Computed values

Within PET-OMat-S (machine-learned potential), a neutral N vacancy (site 1 of 4) in Al3N2P [Cm] (36-atom cell, from the pure elements) is found to have a defect formation energy of 3.65 eV.
Neutral interstitial lead (Pb<sub>i</sub>) in Co1 Ir1 O6 Pb1 [P312] (27-atom simulation cell, with respect to the elemental phases) was studied in DFT (PBEsol), where its defect formation energy equals 0.27 eV.